Calculated properties

Pb2MgZnS4 [Pm] by HSE06 hybrid DFT → calculated smallest valence-to-conduction band gap at the same k-point 2.966 eV, reciprocal of the direction-averaged inverse hole effective mass 0.878 m₀
Li2MgSi [F-43m] by HSE06 hybrid DFT → calculated smallest valence-to-conduction band gap at the same k-point 2.619 eV
guanajuatite (bismuth selenide), -0.75% (001) biaxial strain by HSE06 hybrid DFT → calculated smallest valence-to-conduction band gap at the same k-point 1.542 eV; vs lab value: unstrained Bi2Se3 (tetradymite type, R-3m): band gap = 0.28 eV
Ba2InGaO5 [Cm], +1% (001) biaxial strain, out-of-plane dimension fixed by DFT (PBEsol) → calculated smallest valence-to-conduction band gap at the same k-point 2.049 eV
Y3Sc2GaN6 [Pmm2] by TPSSh → calculated smallest valence-to-conduction band gap at the same k-point 0.996 eV
Hf3GeO8 [Cmmm] by evGW0@r2SCAN → calculated smallest valence-to-conduction band gap at the same k-point 2.864 eV
BaPb2GaO4F [I4/mcm] by HSE06 hybrid DFT → calculated smallest valence-to-conduction band gap at the same k-point 3.149 eV
Ag4SiGeS6 [P1] by DD-PBE0 → calculated smallest valence-to-conduction band gap at the same k-point 1.750 eV